DFT results

1. PtPd2 in P-3m1, +2% isotropic strain within the (0001) plane: r²SCAN volume 15.3 Å³ per atom
2. zinc-blende BeS: HSE06 volume 14.3 Å³ per atom